DFT results

MgSb2Te4 in R-3m, #166, temperature: 300; Boltzmann equation in r2SCAN+rVV10; r2SCAN BTE phonon thermal conductivity κph in the direction of poorest heat conduction at 300 K 0.69 W/mK; anisotropy factor κ_lat(max)/κ_lat(min) at T = 300 K from the BTE with the r2SCAN meta-GGA 2.94; r2SCAN BTE mode-averaged phonon linewidth normalized by frequency at 300 K 3.77 %; ratio of coherence conductivity κc to total lattice thermal conductivity κL at 300 K (BTE with the r2SCAN functional) 10.04 %
Cu2Be13Te14 in Pm, #6, temperature: 300; Boltzmann equation in r2SCAN; r2SCAN BTE phonon thermal conductivity κph in the direction of poorest heat conduction at 300 K 3.83 W/mK; anisotropy factor κ_lat(max)/κ_lat(min) at T = 300 K from the BTE with the r2SCAN meta-GGA 2.84; r2SCAN BTE mode-averaged phonon linewidth normalized by frequency at 300 K 1.40 %; ratio of coherence conductivity κc to total lattice thermal conductivity κL at 300 K (BTE with the r2SCAN functional) 5.00 %